We ran HSE06 on r2SCAN geometries on a Zn atom (bonded to 4 O; 2.81 Å from the defect) at interstitial H (charge -1; as H on metal; nearest metals Ga at 1.6 Å, Zn at 2.4 Å, Zn at 2.4 Å, Zn at 2.8 Å and In at 3.0 Å) in amorphous InGaZnO4 of low density (5.24 g/cm³) (remark: such values missed their lab check; a learned potential made the glass; usually not the lowest form at this charge) and found that its ⁶⁷Zn NQCC (C_Q) is 23.4 MHz.